DFT results

According to RPBE//r2SCAN+rVV10, the reaction F* + H* → HF(g) (recombinative desorption) at two top atoms that face each other across a trough (Ge-F and Sn-H) on otherwise H-saturated Ge(110) (periodic surface cell, 1.36 nm²) (remark: r2SCAN+rVV10 missed its lab check on barriers) has a barrier height of 1.00 eV, a barrier for the back reaction of the adsorbed products of 0.07 eV and an Ea,overall incl. desorption (largest energy increase from any state to a later one) of 1.10 eV.
According to r²SCAN, a nearest-neighbor Va_O–C_O pair in sapphire (Al₂O₃) (net magnetization 0 μB (q = 0), 1 μB (q = -1)) (remark: a lower electronic state was found; such energies were too low in their lab check) has a vertical luminescence energy for conduction-band electron capture, initial defect charge 0 of 1.62 eV, a vertical photoionization energy for electron emission from charge state -1 of 4.34 eV, a vertical optical emission energy, defect to valence band, charge -1 before capture of 2.81 eV and an E_abs for hole photoemission to the valence band from q = 0 (vertical) of 5.53 eV.
At the r²SCAN level, an O atom (bonded to 3 In and 1 Zn; 2.54 Å from the defect) at interstitial H (charge -1; as H on metal; nearest metals Zn at 1.7 Å, Zn at 1.9 Å, In at 2.3 Å, Zn at 2.5 Å and Zn at 3.1 Å) in a-In–Ga–Zn–O with cation ratio In:Ga:Zn = 5:1:6 (remark: such values missed their lab check; a learned potential made the glass; usually not the lowest form at this charge; includes a lasting rearrangement of the glass) shows a ¹⁷O quadrupolar coupling constant C_Q of -1.81 MHz and a ηQ of 0.22.
According to HSE, interstitial O in amorphous In-Ga-Zn oxide (In:Ga:Zn = 3:2:1) (at a site where it rests at charge 0 as a peroxide ion, with O bonded to Ga at 1.88 Å, In at 2.26 Å, and O bonded to In at 2.10 Å, In at 2.24 Å) (remark: a learned potential made the glass; not checked against measurements, and a related check on crystals missed; a single hole may be bound too weakly; one site in one model) has a transition level ε(0/-1) measured down from the CBM of 0.20 eV, a transition level ε(-1/-2) measured down from the CBM of 1.52 eV, a transition level ε(0/-1) measured from the VBM of 2.22 eV and a transition level ε(-1/-2) measured from the VBM of 0.89 eV.
According to HSE, N on P's site next to interstitial H in zinc-blende GaP (F-43m) (charge 0, spin 1/2, about C3v symmetry) has a net unpaired spin on all gallium atoms combined of 0.47 electrons, a net unpaired spin on all hydrogen atoms combined of 0.21 electrons, a net unpaired spin on all nitrogen atoms combined of 0.08 electrons and a net unpaired spin on all phosphorus atoms combined of 0.24 electrons.
According to rev-vdW-DF2//r2SCAN+rVV10, the reaction H2O(g) → OH* + H* (dissociative adsorption; OH goes to the Ga atom and H to the As atom) at two bonded surface atoms (bare Ga and bare As) on bare A face of GaAs(111) reconstructed with 2×2 periodicity (periodic surface cell, 1.66 nm²) (remark: r2SCAN+rVV10 missed its lab check on barriers) has an activation energy from the adsorbed state of 1.23 eV, an energy of the transition state above the separated reactants of 0.85 eV and a barrier for the reverse reaction of 0.84 eV.
At the PBEsol ΔSCF on HSE06 geometries level, an added O atom (bonded to 3 In at 2.08 to 2.20 Å and 1 Zn at 2.09 Å; 3.6 Å into the amorphous InGaZnO4 from the interface) at interstitial O (charge -2; 3.6 Å into the amorphous InGaZnO4 from the interface) in a stack of all-amorphous SiO₂-on-InGaZnO₄ stack (remark: atoms' shifts narrowly missed their lab check; one small model of the interface; includes a wider rearrangement of the stack) shows an O 1s binding energy shift relative to the average inside the defect-free amorphous InGaZnO₄ of -1.41 eV, an initial-state contribution to the O 1s core-level shift relative to the mean line position inside defect-free amorphous InGaZnO₄ of -1.35 eV and an O 1s CLS, screening part (ref. mean line inside defect-free a-InGaZnO₄) of -0.06 eV.
According to HSE, Tc on Ga's site in InGaZnO4 (P2/m) (Ga and Zn ordered in rows, charge +1, spin 3/2, about Cs symmetry, nucleus: Ga with 4 O at 1.88 to 1.91 Å, 3.2 Å from the atom with the most spin) (remark: the isotropic part lacks core polarization) has a ⁶⁹Ga A-tensor eigenvalue of least magnitude of 30.1 MHz, a ⁶⁹Ga A-tensor eigenvalue of intermediate magnitude of 30.3 MHz and a ⁶⁹Ga principal hyperfine coupling constant (largest in magnitude) of 34.6 MHz.
At the r2SCAN ΔSCF on r2SCAN+rVV10 geometries level, a surface In atom (bonded to 5 O, and to Cl of the adsorbate; 0.9 Å below the adsorbate-free surface's top heavy atom; one of 2 alike) beside reacted HCl (split into Cl (on In) and H (on O)) on In₂O₃(111) (bixbyite, clean surface) (surface concentration Γ = 0.56 nm⁻²) (remark: its lab check passed, but had no case like this; other products may be lower) shows a XPS chemical shift of In 3d5/2 from the substrate component of 0.24 eV, a ΔBE_initial(In 3d5/2) vs. substrate peak of 0.09 eV and a final-state contribution to the In 3d5/2 core-level shift relative to the substrate peak of 0.15 eV.
According to r²SCAN, a Ga atom (with a share of the trapped electrons; neighbours O at 1.84, 1.92 and 1.96 Å; nearest metal In at 2.62 Å; 1.5 Å from the defect) at an O vacancy holding one H (charge -1; as H on metal; the missing O was bonded to 2 In and 1 Ga; nearest metals Ga at 1.5 Å, In at 1.8 Å, In at 2.3 Å, Ga at 3.0 Å and Ga at 3.3 Å) in indium gallium oxide (amorphous, 1 In per 1 Ga) (remark: a learned potential made the glass; it may ionize in a larger cell; metals trap two of the electrons, and in HSE06 such forms are almost never as stable as charge +1) has a change in s-orbital occupation in the atomic sphere relative to the same atom in the defect-free structure of 0.06.
According to HISS, vacant O site near the boundary between Al₂O₃ and In₀.₅Ga₀.₅As(110) (0.8 Å into the amorphous Al2O3 from interface 2, the lower (110) face of In0.5Ga0.5As against Al2O3, at a site bonded to 2 Al + 1 Ga, Fermi level at the VBM of In0.5Ga0.5As, against O2 molecules) (remark: one site in one model; includes a wider rearrangement of the stack; not checked against measurements) has a defect formation energy in charge state 0 of 6.10 eV and a defect formation energy in charge state -1 of 7.01 eV.
According to ωB97M-V/SMD//B3LYP-D4 with 12 explicit outer waters, [Fe(C₂H₇NO)₂(H₂O)₂]2+ in water (octahedral, quintet, ligand bound by 2 alcohol OH and 2 amine N, protonated at coordinated alcohol O ×2; ligand, in any protonation state: ethanolamine) has a total intrinsic atomic orbital (IAO) charge on the outer waters of 0.35 e.
According to r²SCAN, Al-for-Ti substitution in amorphous TiSi (average over sites) (remark: not checked against measurements; a learned potential made the glass; only 2 sites gave a value; sites were chosen for an easy hop of the host's atom) has a relative activation energy for vacancy hopping vs Ti (barrier difference less binding) of -0.44 eV.
According to r²SCAN, the point defect Oᵢ in Ti₃SiC₂ (P6₃/mmc) (another low-energy site, O with 3 Si and 2 Ti neighbors, 1.77 Å from the nearest ideal Si lattice position) has a smallest ħω of the three localized O modes in a rigid host lattice of 35 meV, an intermediate ħω of the three localized O modes in a rigid host lattice of 35 meV and a highest of the three localised-mode energies of oxygen (frozen host) of 64 meV.
At the LAK on r2SCAN geometries level, an O atom (bonded to 3 Ga at 1.81 to 1.95 Å) in indium gallium oxide (amorphous, 1 In per 5 Ga) (undefected host, quenched structure no. 4) (remark: such values missed their lab check; a learned potential made the glass) shows a ¹⁷O quadrupolar coupling constant C_Q of 4.56 MHz.
According to RPBE//rev-vdW-DF2, the step HCOOH* → CHOH* + O* on hfac-precovered Ir(211) (1.6 hfac/nm²) (1.82 nm² cell, hfac: hexafluoroacetylacetonate) (remark: the clean surface's cell may differ in width) has a difference in gas-referenced transition-state energy between the covered and clean surfaces (covered − clean) of -0.03 eV.
At the RPBE//rev-vdW-DF2 level, atomic H adsorbed on Al/Ni-terminated NiAl(110) precovered with 8.5 H per nm² (cell cross-section 1.64 nm^2) (remark: the same calculation in rev-vdW-DF2 missed its lab check on clean surfaces) shows a formation energy with H₂(g) as the reference state of 0.15 eV.
At the PW6B95-D3(BJ)//ωB97X-D3(BJ) level, the gas-phase oxygen transfer Rh(MeCp) + N2O → RhO(MeCp) + N2 (remark: the same calculation in ωB97M-V missed its lab check on activation energies; a far lower saddle may exist) shows a 298 K activation enthalpy for the triplet channel measured from the separated-reactant asymptote of -32.6 kJ/mol.
At the rev-vdW-DF2 level, chd adsorbed on Ru(0001) precovered with 1.9 (MeCp) per nm² (1.59 nm² cell, chd: 1,3-cyclohexadiene) (remark: this method missed its lab check on clean surfaces) shows an energy of adsorption (negative = exothermic) of -2.05 eV.
At the rev-vdW-DF2//r2SCAN+rVV10 level, the reaction Pd* + 2 Cl* + CH3OH(g) → Pd vacancy + PdCl(OCH3)(g) + HCl(g) at a top Pd atom (originally bonded to 4 Cl) on α-PdCl2(110) (1.55 nm² cell) (remark: r2SCAN+rVV10 missed its lab check on which materials etch) shows a ΔE_overall per atom removed of 5.06 eV.
At the optB88-vdW//rev-vdW-DF2 level, the reaction Si2Cl6* → SiCl2SiCl3* + Cl* on Si-terminated IrSi(011) (axes b < a < c) precovered with 2.5 CH2CHCH2 per nm² (cell cross-section 1.57 nm^2) (remark: the same calculation in rev-vdW-DF2 missed its lab check on clean surfaces' barriers; the barrier may be too high, as the path starts above the reactants' lowest state) shows an activation energy from the adsorbed reactant of 1.27 eV, an ETS relative to the gas-phase reactant of 0.55 eV and a difference in gas-referenced transition-state energy between the covered and clean surfaces (covered − clean) of 0.56 eV.
According to rev-vdW-DF2, CH₂CHCH₂ adsorbed on the CH₃-precovered Si-terminated NiSi₂(111) surface (5.2 CH₃/nm²) (cell cross-section 1.15 nm^2) (remark: this method missed its lab check on clean surfaces) has an E_form using CH₄ gas and H₂ gas as references of 2.64 eV and an adsorption energy penalty vs. the clean surface (positive = weaker binding) of 0.45 eV.
According to r²SCAN, sodium chloride (NaCl) (Fm3̄m) (pure shear stress on the (111) plane in the [112̄] direction) has a lowest Christoffel eigenvalue ρv² over all propagation directions at 21% shear strain of 6.1 GPa and a lowest Christoffel eigenvalue ρv² over all propagation directions at 24.5% shear strain of 4.0 GPa.
According to r2SCAN+rVV10, a vacuum-separated Hf₀.₅Zr₀.₅O₂ (1̄11) slab containing 6 cation layers and constructed from the monoclinic structure (space group P21/c) (alternating Hf and Zr planes, bare slab, 2 Lu replacing Hf plus 1 O vacancy per 44 Å² in-plane cell, dopants one cation layer below the surface) (remark: not checked against measurements; includes a move of the O vacancy to the surface) has a Lu substitution energy, bixbyite-structure Lu₂O₃ consumed and monoclinic HfO₂ produced of 0.188 eV per Lu and a vacuum-level step change ΔΔE_vac (doped minus undoped, dopant side minus opposite side) of -0.75 eV.
At the PBEsol (partly with r2SCAN force constants) + T-matrix and Boltzmann transport level, a K substitutional on Zn in wurtzite zinc monoxide (defects of charge -1 at 1 × 10²⁰ cm⁻³, no scattering by free electrons or holes) (remark: the same calculation in r2SCAN missed its lab check on dopants that give free carriers; the defect's scattering is probably a little low; the longest shear waves are probably too slow) shows an average rate of phonon scattering by defects at 0.5 THz from bond-stiffness changes alone of 0.12 ns⁻¹ and an average rate of phonon scattering by defects at 1 THz from bond-stiffness changes alone of 1.8 ns⁻¹.
According to optB88-vdW//rev-vdW-DF2, SiH₂Cl₂* → SiHCl₂* + H* on Cl-precovered, Si-terminated NbSi₂(101̄2) (9.1 Cl/nm²) (cell cross-section 1.53 nm^2) (remark: the same calculation in rev-vdW-DF2 missed its lab check on clean surfaces' barriers; the layer has a lower arrangement that the search missed; the surface itself rearranges; counts from the reactant's rearranged layer; the top may be too high, as its layer is in a higher form than the reactant's; the search may have missed a lower arrangement of the layer; may include a further rebuilding of the surface; the barrier may be far too high, as the top wasn't joined to the reactant; any barrier to entering the layer is left out; no saddle, as the path falls straight to the products) has a maximum energy along the proposed reaction path, relative to the gas-phase reactant of 1.04 eV.
According to r2SCAN ΔSCF on HSE06 geometries, a Hf atom (bonded to 6 O at 2.01 to 2.16 Å; 4.0 Å from the defect's centre; 4.3 Å into the amorphous HfO2 from the interface) at interstitial O (charge -2; 5.8 Å into the amorphous HfO2 from the interface) in a stack of all-amorphous HfO₂-on-InGaZnO₄ stack (remark: atoms' shifts narrowly missed their lab check; one small model of the interface; includes a wider rearrangement of the stack; atoms move off their sites; the frozen core made Hf's shifts 21% too large in test molecules) has a Hf 4f binding energy shift with respect to the same atom without the defect of -0.63 eV.
At the PBEsol on HSE06 geometries level, Mg on Hf's site next to Mg on Hf's site in HfO2 (Pca21) (charge -1, spin 1/2, about C1 symmetry, nucleus: Hf with 7 O at 2.04 to 2.50 Å, 3.25 Å from the atom with the most spin) (remark: this charge is never the stable one; the electron may be partly the host's own; the isotropic part lacks core polarization) shows an A_iso(¹⁷⁷Hf) of -1.54 MHz and a dipolar ¹⁷⁷Hf hyperfine coupling constant T (A∥ = a_iso + 2T) of 2.28 MHz.
According to rev-vdW-DF2//r2SCAN+rVV10, α-quartz SiO2(10-10) with 7.6 vicinal silanols per nm², after replacing 2.3 OH per nm² by Cl (1.31 nm² cell) has a ΔV_vac relative to the unmodified surface, referenced to the bulk-like potential in the slab interior of -0.19 eV.
According to r2SCAN+rVV10, the band of the W-C stretch of CH bonded to two C and W (mixed with the skeletal bend at CH bonded to two C and W; skeletal bend at C bonded to two C, N and two W; the higher in wavenumber of 2 such; one mode per cell) at the reacting site after the step aniline → NHPh* + H* (aniline dissociates at a bond to H) on bare W(110) (1.1 nm² cell) (remark: not checked against measurements; the product may have lower forms) has an infrared band strength per cell for out-of-plane polarisation of 0.0 km/mol.
According to r2SCAN+rVV10//rev-vdW-DF2, CH₃-precovered Mo(110) (7.1 CH₃ per nm²) with adsorbed MoOF₄ (cell cross-section 1.12 nm^2) (remark: the same calculation in rev-vdW-DF2 missed its lab check on clean surfaces; the layer rearranges into a higher form than its reference, and a lower one may exist) has an energy of adsorption (negative = exothermic) of -2.50 eV.
At the HSE level, interstitial H near the interface of HfSiO4 on Si(001) (0.6 Å into the Si from interface 1, the upper (001) face of Si against HfSiO4, bonded to 1 O at charge +1, bonded to 2 Hf at charge -1) (remark: one site in one model; one charge is only metastable; its depth differs with its charge; this method missed its lab check) shows a thermodynamic transition level ε(+1/-1) relative to the valence band maximum of amorphous HfSiO₄ of 3.91 eV and an energy from the +1/-1 transition level up to the amorphous HfSiO₄ CBM of 1.99 eV.